DFT results

Compound & Symmetry & System & Functional & Remark & Result \\
\hline
SrGa5 & P6/mmm & (11-20) surface, 9.1 Å film & DFT (r2SCAN) & - & WF 3.43 eV \\
Ru2CoAl3 & P4/mmm & (101) surface, 8.4 Å film & r2SCAN+SOC & - & net spin moment 0.23 Bohr magnetons per atom \\
LaYPS & R3m & (11-20) surface, 10.1 Å film & DFT-PBEsol & - & calculated band gap 0.00 eV \\
AlGeO$_3$ & P-31m, no. 162 & (10-10)-oriented surface, 12.6 Å film & WC & doubtful: it includes the strain energy of another functional's geometry & surface formation energy 1.36 J/m2 \\
PtPd3Ni4Si8 & Pm & Co substituting for Ni (10-fold site), 1 in 8 & DFT (r2SCAN) & - & lattice parameter a 5.368 angstrom; cell length b 6.740 angstrom; unit cell dimension c 5.886 angstrom; ⟨d$_{NN}$⟩ (dopant site, 10-fold coordination) 2.508 angstrom; lattice volume change on a per-atom basis -0.301 % \\
VMo & Pm-3m & - & hybrid DFT (HSE06) & doubtful: it includes the strain energy of another functional's geometry & E$_f$ -0.14 eV atom⁻¹ \\
CrSbSe3 & Pnma & Hg substituting for Sb, 1 in 8 & rev-vdW-DF2 & - & net magnetic moment of the simulation cell (spin only) 23 μ_B; max. atomic spin moment m$_s$ 2.933 μ_B \\
ZrWC2 & P3 & V substituting for Zr (6-fold site), 1 in 9 & TM & - & density of states N(E) averaged over approximately E$_F$ ± 0.4 eV 0.412 states/eV per atom \\
AgP$_2$F$_{12}$ & - & 2D form & hybrid DFT (HSE06) & doubtful: the average over energy may be far from the value at the Fermi level itself, and can even change the other way & density of states N(E) averaged over approximately E$_F$ ± 0.4 eV 0.175 states/eV per atom \\
HfPd$_5$Al & P4/mmm, no. 123 & - & MS-PBEl & doubtful: it includes the strain energy of another functional's geometry & E$_f$ -0.85 eV atom⁻¹ \\
NbMo$_4$ & - & slab model of the (010) surface, about 9 Å thick ({110} on the underlying cubic axes), with Re for the outermost Mo & SG4 & - & density of states N(E) averaged over approximately E$_F$ ± 0.2 eV 0.860 states/eV per atom \\
Sr$_4$HgSn$_2$ & R-3m, no. 166 & antimony atom occupying a tin lattice site, 1 in 8 & DFT-PBEsol & doubtful & net magnetic moment of the simulation cell (spin only) 1 μ_B \\
BaCuZn2 & R-3m & (11-20) surface, 6.4 Å film & r2SCAN+SOC & - & WF 2.78 eV \\
WTi$_2$O$_6$ & P-31m, no. 162 & - & DFT (LDA) & - & density of states N(E) averaged over approximately E$_F$ ± 0.2 eV 0.659 states/eV per atom; spin polarization near the Fermi level 18.72 %; max. atomic spin moment m$_s$ 0.517 μ_B \\
RbLiZnO2 & C2/m & - & MACE-MPA-0 (machine-learned potential) & - & bulk modulus 48 GPa \\
Mg$_2$Zn$_2$Se$_3$Te & Cm, no. 8 & - & DFT-PBEsol & - & reciprocal of the direction-averaged inverse hole effective mass 0.324 m_e; Voigt–Reuss–Hill shear modulus 18.89 GPa; Young's modulus (Voigt–Reuss–Hill average) 50.49 GPa; ν$_H$ 0.336; speed of sound (longitudinal, polycrystalline) 4.173 km s⁻¹ \\